Crystal	Symmetry	System	Functional	Mean electron mass [m_e]
In2Al3AsP4	R3m	+1.6% biaxial strain in the (0001) plane, other dimensions held	DFT-PBEsol	0.36
Sr₄SbPBr₂	P2₁/m, monoclinic	-	AM05	0.24
Cs2SCl2Br4	I4/mmm	-	DFT-HSE06	0.56
Al₄Ga₃BN₈	P3m1, trigonal	-	DFT-r2SCAN	0.34
CaSrNI	P6₃mc, hexagonal	-	BEEF-vdW	0.27
Cd2ZnSSe2	Cmc21	+2.4% uniaxial strain along [100]	vdW-DF-cx	0.09
GaSCl	Amm2, orthorhombic	+0.75% isotropic strain within the (001) plane	HSE06+D3	0.33
Na₂HI	P4/mmm, tetragonal	-	DFT-r2SCAN	0.43